First-principles data

| compound | space group | system | experiment | theory | remark | result |
|---|---|---|---|---|---|---|
| Ca-Au-In-Ga compound Ca$_{2}$Au$_{3}$InGa$_{4}$ | P$\bar{4}$m2 | Cd on the Ga site ($\mathrm{Cd_{Ga}}$) (site 1 of 3), 12.5% Cd doping | - | TM | - | electronic DOS in a window of about ±0.4 eV centered on the Fermi energy 0.417 states/eV per atom |
| La-Zn-Sn compound La$_{5}$Zn$_{2}$Sn | I4/mcm | - | - | r2SCAN+SOC | - | electronic DOS in a window of about ±0.4 eV centered on the Fermi energy 1.091 states/eV per atom |
| Hf-Zr-In compound Hf$_{2}$ZrIn$_{3}$ | Cmmm | (010) face, 6.6 Å thick | - | HSE06 | - | calculated band gap E$_{g}$ 0.00 eV |
| calcium indium antimonide (Ca$_{4}$InSb) | P4/mmm | neutral Ca vacancy ($\mathrm{V_{Ca}}$), 24-site supercell | - | r2SCAN | - | average outward breathing displacement of the defect's nearest neighbours -0.089 Å; largest displacement of a host atom 0.300 Å |
| Ag$_{2}$CdSnSSe$_{3}$ | Cm | Cr on the Sn site ($\mathrm{Cr_{Sn}}$), 1 out of 4 | - | PBEsol+DMFT | - | max. long-lived d moment (PM state) 2.426 Bohr magnetons; maximum equal-time d-shell moment 2.830 Bohr magnetons |
| Ru4Co | - | (0001) film, about 11 Å thick ({111} on the underlying cubic axes), with Cu for the outermost Ru | - | r2SCAN | - | electronic DOS in a window of about ±0.2 eV centered on the Fermi energy 0.984 states/eV per atom; spin polarization near E$_{F}$ 2.89 %; maximum site-projected spin moment 1.988 Bohr magnetons |
| yttrium iridium gold silicide (Y$_{2}$Ir$_{3}$AuSi$_{4}$) | C222 | neutral Si antisite on the Au site ($\mathrm{Si_{Au}}$), 40-site supercell, all Δμ = 0 relative to the elemental phases | - | rev-vdW-DF2 | doubtful: it includes the strain energy of another functional's geometry | defect formation enthalpy ΔH$_{f}$ 0.36 eV |
| gold bismuth telluride (AuBiTe) | P2$_{1}$3 | (001) face, 13.8 Å thick | - | r2SCAN | - | surface energy 0.28 J m-2 |
| (100) gallium antimonide surface | I$\bar{4}$m2 | 10.9 Å thick | GaSb (F-43m): work function 4 eV (single crystal, (100) face, p-type) | PBEsol | - | vacuum work function 4.42 eV |
| Ba-Ga-Bi compound Ba$_{2}$GaBi$_{5}$ | I4mm | - | - | LDA | - | electronic DOS in a window of about ±0.4 eV centered on the Fermi energy 0.512 states/eV per atom |
| Sc-Hf-Zn compound ScHf$_{2}$Zn$_{9}$ | - | (100)-cut slab, roughly 8 angstroms thick, using the ordered phase's crystallographic axes, outermost zinc atoms replaced by mercury | - | HISS | - | electronic DOS in a window of about ±0.2 eV centered on the Fermi energy 0.551 states/eV per atom |
| AlPSiS | P3m1 | - | - | r2SCAN+D3(BJ)-ATM | - | calculated direct band gap 2.329 eV |
| Sr-Rh compound Sr$_{2}$Rh | Fm$\bar{3}$m | (110) face, 10.2 Å thick | - | HISS | - | calculated band gap E$_{g}$ 0.00 eV |
| scandium rhodium germanide (Sc$_{6}$Rh$_{5}$Ge) | Immm | - | - | BEEF-vdW | doubtful: it includes the strain energy of another functional's geometry | E$_{f}$ -0.93 eV per atom |
| La-Ni-Ga compound La$_{2}$Ni$_{2}$Ga | Cmmm | - | - | HSEsol+SOC | - | electronic DOS in a window of about ±0.2 eV centered on the Fermi energy 0.549 states/eV per atom |
| Ti-Mn-In compound Ti$_{2}$MnIn | P4/mmm | Tl on the In site ($\mathrm{Tl_{In}}$), 1 out of 8 | - | r2SCAN | - | a 3.071 Å; c lattice constant 6.770 Å; mean distance between the dopant and its 12 nearest neighbours 3.001 Å; change in average atomic volume 0.273 % |
| titanium indium nitride (Ti$_{3}$InN) | C2/m | (100) face, 8.9 Å thick | - | PET-OMAD-S (machine-learned potential) | - | surface energy 1.60 J m-2 |
| RbGeSbBr$_{6}$ | P312 | - | - | HSE06 | - | calculated largest energy gap near the Fermi level 3.411 eV; calculated HOMO-LUMO energy gap ΔE$_{HL}$ 3.411 eV |
| La-Y-Al compound LaY$_{4}$Al$_{5}$ | P4/mmm | - | - | PET-OMat-S (machine-learned potential) | - | V/N 24.1 Å3/atom |
| Zn-Al compound ZnAl | P4/mmm | (110) face, 7.9 Å thick | - | r2SCAN | - | surface energy 1.02 J m-2 |
| tantalum molybdenum nitride (TaMoN) | P4/nmm | - | - | SCAN+rVV10 | - | electronic DOS in a window of about ±0.4 eV centered on the Fermi energy 0.264 states/eV per atom |
| Zr3TiAs4 | P3m1 | - | - | HSE06 | - | electronic DOS in a window of about ±0.4 eV centered on the Fermi energy 0.310 states/eV per atom |
| cobalt platinum nickel silicide (CoPt$_{4}$Ni$_{3}$Si$_{8}$) | Pm | - | - | HSE06 | - | electronic DOS in a window of about ±0.4 eV centered on the Fermi energy 0.186 states/eV per atom |
| Cu5Ge | Cmmm | (100) surface, 7.3 Å film | - | r2SCAN | - | surface energy 1.47 J m-2 |